DFT results

- CNbSe$_{2}$Ta, nanosheet, two layers, parallel, Se over Nb: r2SCAN+D3(BJ) (remark: doubtful) density of states within about 0.2 eV of the Fermi level 0.226 states/eV per atom
- CdHgS$_{2}$ (R-3m, #166): SCAN+rVV10 energy of formation -0.36 eV/atom
- Ag$_{2}$PdSr (Cmcm, #63): PET-OMAD-S (machine-learned potential) volume 21.3 Å³/atom
- chalcopyrite AgGaS2 (I-42d): HSE06 lattice constant a 5.764 Å, density 4.623 g/cm³, mean distance to the nearest neighbour 2.359 Å; vs experiment: a = 5.757 Å, density = 4.7 g/cm³ (chalcopyrite, 298 K)
- Cd$_{2}$Ni$_{2}$Pt$_{2}$TiZr (P-4m2, #115), 2 + 2 superlattice: MACE-MPA-0 (machine-learned potential) energy of formation -0.47 eV/atom
- CoGe$_{2}$LaSi (I4mm, #107): HSE06 density of states within about 0.4 eV of the Fermi level 0.278 states/eV per atom
- Ca$_{2}$S$_{3}$Se$_{3}$Sn$_{4}$ (P2/m, #10), 1 + 1 superlattice: PBEsol volume 25.1 Å³/atom
- Ag$_{2}$GeTe$_{4}$Zn (I-4, #82): PET-OMat-S (machine-learned potential) energy of formation -0.20 eV/atom
- LuHfMnNi2 (Pmmm), 1 + 1 superlattice: r2SCAN volume 16.6 Å³/atom
- LaYRh2In4 (C2/m), 2 + 2 superlattice: r2SCAN density of states within about 0.4 eV of the Fermi level 0.469 states/eV per atom
- B$_{2}$CoPd (Pmc2$_{1}$, #26), 1 + 1 superlattice: PET-OMat-S (machine-learned potential) energy of formation -0.10 eV/atom
- AgS$_{2}$Sc (I-42d, #122): MACE-MPA-0 (machine-learned potential) volume 24.7 Å³/atom
- CoLa$_{2}$Ni (P-3m1, #164), 1 + 1 superlattice: PBEsol volume 21.5 Å³/atom
- AlHfNZr$_{2}$ (Cmcm, #63): r2SCAN lattice constant a 3.354 Å, lattice constant b 11.56 Å, lattice constant c 8.885 Å, density 7.752 g/cm³, mean distance to the nearest neighbour 2.384 Å, mean distance from Zr to its 2 nearest neighbours 2.261 Å
- CoW$_{4}$ (I4/m, #87): optPBE-vdW density of states within about 0.4 eV of the Fermi level 0.943 states/eV per atom, spin polarisation near the Fermi level -14.82 %, largest spin moment on one atom 1.215 μB
- Al$_{3}$Co$_{4}$Ga$_{3}$Pt$_{2}$ (Pmmm, #47), 1 + 1 superlattice: SevenNet-0 (machine-learned potential) (remark: doubtful: it relaxed to a cell whose proportions differ from the given one's by over 8%) bulk modulus 168 GPa
- Hf$_{4}$Rh$_{3}$Ru (Amm2, #38): r2SCAN (remark: doubtful) lattice constant c 19.54 Å
- TaMoV2C2 (Pm): r2SCAN density of states within about 0.4 eV of the Fermi level 0.503 states/eV per atom
- Ag$_{4}$AuPt (P-3m1, #164), 2 + 2 superlattice: PBEsol density of states within about 0.4 eV of the Fermi level 0.312 states/eV per atom
- CdMnSe$_{2}$ (P-6m2, #187), 2 + 2 superlattice: r2SCAN (remark: not the ground state) volume 21.8 Å³/atom
- AgCuPd$_{3}$Sb (Pmmm, #47), 1 + 1 superlattice: vdW-DF2 (remark: doubtful: it includes the strain energy of another functional's geometry) energy of formation 0.05 eV/atom
- CaIMgSb, nanosheet: HSEsol electron affinity 3.55 eV
- CoMn$_{3}$ (Pmmn, #59): r2SCAN density of states within about 0.4 eV of the Fermi level 1.109 states/eV per atom
- K$_{2}$O$_{6}$TiZr (P2/m, #10), 2 + 2 superlattice: r2SCAN mean electron mass 1.69 m_e